First-principles data

Formula  Space group  Case  Functional  Remark  E_surf [J/m²]
Tl2HgBr4  C2/m  (110) facet, 8.4 Å thin film  DFT (PBEsol)  -  0.12
LaRh4Ge2  P4_2/mnm  (100) facet, 11.6 Å thin film  BEEF-vdW  doubtful: it includes the strain energy of another functional's geometry  1.65
HfCuGe2  P4/nmm  (101) facet, 10.4 Å thin film  rev-vdW-DF2  doubtful: it includes the strain energy of another functional's geometry  1.72
Pt4Cu  I4/m  (101) facet, 9.8 Å thin film  DFT-LDA  doubtful: it includes the strain energy of another functional's geometry  2.61
Ta2Co3Cu3  Cm  (010) facet, 9.0 Å thin film  DFT (PBEsol)  -  2.84
Co2CuAl3  P4/mmm  (101) facet, 13.4 Å thin film  MACE-MPA-0 (machine-learned potential)  -  2.20
scheelite-type calcium molybdate  I4_1/a  (001) facet, 11.3 Å thin film  DFT (PBEsol)  -  0.48
AgCu2  P3_112  (11-20) facet, 8.4 Å thin film  mBEEF  doubtful: it includes the strain energy of another functional's geometry  1.09
SrRuPF  P4/nmm  (100) facet, 8.0 Å thin film  vdW-DF3-opt1  doubtful: it includes the strain energy of another functional's geometry  1.44
MgCdSSe  P4/mmm  (110) surface, 16.3 Å film  PBEsol+D3(BJ)  doubtful: it includes the strain energy of another functional's geometry  0.69
Sc3Hf4Zr4  Immm  (110) surface, 7.7 Å film  r2SCAN meta-GGA  -  1.62
vanadyl molybdate  Cm  (010) facet, 5.6 Å thin film  r2SCAN meta-GGA  -  0.71
SrAu2Cu  R-3m  (10-10) surface, 6.4 Å film  DFT (PBEsol)  -  1.06
Ag4ZnIn2  C2/m  (100) surface, 5.8 Å film  MACE-MPA-0 (machine-learned potential)  -  0.54
Mg6S5Se  C2/m  (010) facet, 11.1 Å thin film  DFT-LDA  doubtful: it includes the strain energy of another functional's geometry  1.27
BaScIrO6  P312  (11-20) facet, 8.0 Å thin film  SevenNet-l3i5 (machine-learned potential)  -  0.65
CsRbOsO4  I-4  (100) facet, 6.6 Å thin film  DFT (PBEsol)  -  0.14
LaNiIn  P-62m  (10-10) facet, 19.2 Å thin film  r2SCAN meta-GGA  -  1.14
MgAu2AgAl2  P-3m1  (10-10) facet, 15.5 Å thin film  PET-OMat-S (machine-learned potential)  -  1.02
Pt2NiCu3  C2/m  (100) surface, 11.7 Å film  SevenNet-l3i5 (machine-learned potential)  -  1.87
Ba2AuP  Fm-3m  (110) surface, 16.5 Å film  DFT (PBEsol)  -  0.55
Ba4Rh2AuZn  P-6m2  (11-20) facet, 6.8 Å thin film  DFT-LDA  doubtful: it includes the strain energy of another functional's geometry  0.88
Ni4CuSe8  F-43m  (001) surface, 4.9 Å film  DFT-LDA  doubtful: it includes the strain energy of another functional's geometry  0.54
Fe3Ni7  C2/m  (110) surface, 13.4 Å film  r2SCAN meta-GGA  -  2.63
Fe3Ni2  Pmna  (100) facet, 4.0 Å thin film  DFT (PBEsol)  -  2.45
BaSr4Ca  P4/mmm  (110) facet, 13.3 Å thin film  BEEF-vdW  doubtful: it includes the strain energy of another functional's geometry  0.39
Y5PdCu4  P4/mmm  (101) surface, 10.1 Å film  r2SCAN meta-GGA  -  1.43
Co2Pt4Ni3  C2/m  (100) facet, 12.2 Å thin film  HSE06 hybrid DFT  doubtful: it includes the strain energy of another functional's geometry  1.71
tantalum monoxide  Pm-3m  (110) facet, 9.9 Å thin film  DFT (PBEsol)  -  2.98
TaPt2  I4/mmm  (001) facet, 12.6 Å thin film  OFR2  doubtful: it includes the strain energy of another functional's geometry  2.45
Au3CuIn  P2_1/c  (001) facet, 8.3 Å thin film  DFT-LDA  doubtful: it includes the strain energy of another functional's geometry  1.49
Ti4Rh5Al  P4/mmm  (110) facet, 8.2 Å thin film  AM05  doubtful: it includes the strain energy of another functional's geometry  2.33